Calculated properties

[WC] cubic Ca2AuGa (space group Fm-3m) (remark: without LO-TO splitting): highest Γ-point phonon frequency = 202 1/cm
[PBEsol] monoclinic Co8SnGe (space group C2/m): density of states N(E) averaged over approximately EF ± 0.2 eV = 0.976 states/eV per atom, spin polarisation of the electronic states near the Fermi level = -30.53 %, G_Hill = 67.02 GPa, Young's modulus (Voigt–Reuss–Hill average) = 176.8 GPa, max. atomic spin moment ms = 1.321 μB, Poisson's ratio (Voigt–Reuss–Hill average) = 0.319